Simulation summary

According to MACE-MPA-0 (machine-learned potential), Si<sub>7</sub>C (#6) has a wavenumber of the lowest-lying optical phonon at the Brillouin zone centre (negative if imaginary) of 110.6 cm-1.
According to GGA-PBEsol, Pd2Ni (I4/mmm) (+1% uniaxial strain along [001]) has a net magnetic moment μ of 0.5 Bohr magnetons per atom.
According to GW (G0W0@HSE06), In<sub>3</sub>Hg<sub>2</sub>Na<sub>3</sub>Te<sub>8</sub> (#81) (at 1.5 GPa) has a calculated band gap of 1.7 eV.
At the GGA-PBEsol level, Zn<sub>2</sub>SiO<sub>4</sub> (#121) shows an elastic Debye temperature θ<sub>D</sub> of 417.1 K. Measurements on Zn2SiO4 (willemite, R-3) find a Debye temperature of 815 K (298 K, calorimetric, effective value from room-temperature heat capacity).
According to HSE03, Fe2Sb (P4/nmm) has a DOS within ~0.4 eV of E<sub>F</sub> of 0.388 states/eV per atom, a spin polarisation near the Fermi level of -30.91 % and a largest local spin magnetic moment μ<sub>spin</sub> of 3.146 μB.
At the HSE06 hybrid DFT level, alpha-ThSi2-type LaGe2 (I41/amd) (+1% uniaxial strain along [001]) shows a calculated band gap of 0.0 eV. In experiments on unstrained LaGe2 (ThSi2 type (tI12), I41/amd), the band gap is 0 eV (a metal, no gap).
According to r2SCAN+SOC, Al<sub>2</sub>Ga<sub>3</sub>InSb<sub>6</sub> (#8) has a cell volume per atom of 30 Å^3/atom.
At the HSE06 hybrid DFT level, Zn<sub>2</sub>CdBe<sub>2</sub>Te<sub>5</sub> (#119) shows a calculated smallest valence-to-conduction band gap at the same k-point of 2.346 eV, a harmonic mean of the directional hole effective masses of 0.299 m₀, a Voigt–Reuss–Hill shear modulus of 26.31 GPa, a VRH-averaged elastic modulus E of 67.25 GPa, an elastic stiffness coefficient c<sub>11</sub> of 89.80 GPa and an elastic stiffness coefficient c<sub>12</sub> of 21.15 GPa.